Calculated properties

zinc sulphide (ZnS) (space group No. 216), P substituting for S at an intrinsic stacking fault (ISF) on (111), charge -1 by r²SCAN (remark: not checked against measurements) -> dopant segregation energy at the site closest to the fault plane, taken from the side of the polar fault with the lower dopant energy, negative values meaning segregation is favored 0.028 eV, minimum segregation energy over sites near the planar fault, for the side of the polar fault on which the defect has the lower energy, negative if bound to the fault 0.004 eV
(0001)-oriented β-Si3N4 capped with F and NH at respective areal densities of 6.0 and 6.0 per nm², etch step (*N)2(*NH)SiF + HF(g) → (*N)(*NH)SiF2 + *NH (HF breaking the Si-N back bond (to *N)), 1.50 nm² cell by HSE06-D3(BJ)//r2SCAN+rVV10 with a CCSD(T) cluster correction (remark: r2SCAN+rVV10 missed its lab check on barriers) -> activation energy from the adsorbed state 1.29 eV, ETS (relative to separated reactants) 1.16 eV
reaction Ru(CH2CHCHCH2)(PhEt)* + O* → Ru(CH2CHCHCH2)* + cyclo[C(CH2CH3)(O)CHCHCHCHCH]* on Ru(0001) precovered with 5.0 O per nm², 1.59 nm² cell, PhEt: ethylbenzene by RPBE//rev-vdW-DF2 (remark: a pose with a barely broken bond is lower; an adsorbed state may be short-lived; the barrier may be far too high, as the path may not begin at the reactant's lowest pose; the barrier may be too low, as DFT didn't follow the whole path; DFT didn't follow the whole path) -> activation barrier with respect to the separately adsorbed reactants 0.89 eV
HfZrO4 (space group Pc), La on Hf's site next to W on Hf's site, polar orthorhombic phase, Hf and Zr in alternate (001) planes, charge -1, spin 1, about C1 symmetry, nucleus: Zr with 7 O at 2.03 to 2.26 Å, 3.45 Å from the atom with the most spin by DD-PBE0 on HSE06 geometries (remark: not checked against measurements) -> CQ(⁹¹Zr) 20.9 MHz
a single Ge adatom on Os(0001) by r2SCAN+rVV10 (remark: this method missed its lab check on barriers) -> activation energy for adatom hopping along the easiest direction 0.290 eV
pristine monoclinic ZrO2(-111), surface O atom (bonded to 2 Zr, and to C of the adsorbate; 0.1 Å above the adsorbate-free surface's top heavy atom) beside intact adsorbed CO2, coverage 0.75 per nm² by r2SCAN+rVV10 -> O-Zr bond length (min) 2.16 Å, distance from O to its farthest bonded Zr neighbor 2.32 Å, O–C(ads) bond length 1.33 Å
SnO2 (tetragonal, P42/mnm) with 1.04% I occupancy of the O site (5.7×10²⁰ cm⁻³), periodic array of neutral dopants, at the undoped r2SCAN lattice, site symmetry m, no spin-orbit coupling by TASK on r2SCAN geometries (remark: not checked against measurements; another form is close in energy, and other methods may prefer it) -> theoretical in-gap impurity band centroid above the valence band edge 0.14 eV, theoretical lower edge of the impurity band (IB) in the bandgap relative to EV 0.05 eV, theoretical high-energy edge of the impurity band in the forbidden gap, measured from the top of the valence band 0.30 eV, occupancy of the in-gap impurity band 100 %, projection of the in-gap impurity band onto the I atom 26 %, weight on the first coordination shell of I of the impurity band (IB) within the bandgap 4 %
one Cd atom on a free-standing octahedral (1T) HfS2 monolayer missing one S atom from its upper face by r2SCAN+rVV10 (remark: this method missed its lab check) -> E_sheet + E_free atom − E_sheet+atom at the most stable site 1.22 eV, transition-state energy relative to the isolated atom, for passage through the sheet 2.37 eV, energy at the most stable site relative to bulk Cd 0.11 eV, transition-state energy for passing through the sheet, relative to bulk Cd 3.70 eV, most favorable site energy, adatom on the perfect sheet as reference -0.98 eV, energy at the through-sheet saddle point with respect to an adatom on the defect-free sheet 2.61 eV
sublimation Ir2(cod)2Cl2(s) → Ir2(cod)2Cl2(g), molecular crystal, space group Pbca, 8 formula units per primitive cell by rev-vdW-DF2 (remark: this method missed its lab check on differences between like compounds; this functional's sublimation energies depend on the pseudopotentials) -> electronic sublimation energy (no vibrational corrections) 136.7 kJ/mol, molar enthalpy of sublimation at T = 298 K, taken as the electronic sublimation energy minus 2RT 131.8 kJ/mol, energy required to separate the crystal into isolated molecules frozen at their crystal geometry 139.2 kJ/mol, energy change on relaxing an isolated molecule from its crystal geometry -2.5 kJ/mol
Si(100)-(2×1) with one OH–H pair on every dimer, OH all on the same side of the row, recoil ejection of H from the surface, kick along the outward normal to the H atom, which has 1 H-Si bond to the surface and lies 0.64 Å below the highest atom, 1.18 nm² cell at 0 K by RPBE on r2SCAN geometries (remark: the same calculation in r2SCAN missed its lab check on differences between elements' cohesive energies) -> unrelaxed removal energy of neutral H (all atoms fixed) 3.33 eV
Os–Ir pair (neutral atoms, isolated), lowest electronic state found, head-on collision, by centre-of-mass energy by scalar-relativistic CCSD(T) (remark: not checked against measurements; lacks spin-orbit coupling, which matters here) -> classical turning point at 1 eV 1.781 Å, classical turning point at 3 eV 1.723 Å, classical turning point at 10 eV 1.602 Å, classical turning point at 30 eV 1.438 Å, classical turning point at 100 eV 1.218 Å, classical turning point at 300 eV 1.001 Å
CHCCHCHCHO_ads on platinum (111) by optB88-vdW//rev-vdW-DF2 (remark: the same calculation in rev-vdW-DF2 missed its lab check on binding energies) -> harmonic ΔG_ads at 200 °C, 10 Pa -1.47 eV, harmonic ΔG_ads at 300 °C, 10 Pa -1.14 eV, harmonic ΔG_ads at 400 °C, 10 Pa -0.82 eV
Al(CH3) on Al/Rh-terminated RhAl(110) with 4.0 preadsorbed Cl atoms/nm², 1.01 nm² cell by rev-vdW-DF2 -> smallest bond length between Al of the adsorbate and Rh of the surface 2.55 Å, shortest aluminum-aluminum bond from adsorbate to surface 2.85 Å, internal Al-C bond length of the adsorbate 1.96 Å, internal C-H bond length of the adsorbate 1.10 Å
unmodified niobium (110), ordered monolayer of the thiol C8H18S (R-SH → RS* + ½ H2, R = octyl), 4.34 molecules per nm², 1 per cell by BEEF-vdW on rev-vdW-DF2 geometries (remark: this kind of calculation missed its lab check; such changes were mostly too negative) -> work function change upon coating -2.02 eV
isolated S atom on suspended monolayer h-BN with one B monovacancy by transition-state theory on rev-vdW-DF2 on r2SCAN+rVV10 geometries (remark: not checked against measurements; only between two bound sites, not for getting free; leaving the opening costs more; rough, by a factor of ten or more; no tunnelling) -> common logarithm of the rate per second of passage over the barrier through the sheet, from where it lands, at 25 °C -31.4, common logarithm of the rate per second of passage over the barrier through the sheet, from where it lands, at 400 °C -6.7
monoclinic hafnia (space group No. 14), lutetium replacing hafnium neighboring yttrium replacing hafnium (Lu_{Hf}–Y_{Hf}), in its lowest form at each charge by r²SCAN (remark: not checked against measurements) -> minimum principal component of the elastic dipole tensor for q = 0 (positive = expansive) 7.7 eV, P2 (q = 0), elastic dipole tensor eigenvalue with P1 ≤ P2 ≤ P3 (positive for expansion) 17.8 eV, largest principal value of the elastic dipole tensor in charge state 0 (positive for lattice expansion) 23.6 eV